PdNi (P3m1, #156), (11$\bar{2}$0)-oriented surface, 4.0 Å film by r2SCAN -> electronic DOS in a window of about ±0.2 eV centered on the Fermi energy 0.958 states/eV per atom, spin polarisation in the vicinity of the Fermi level -66.64 %, largest atomic spin magnetic moment 1.031 Bohr magnetons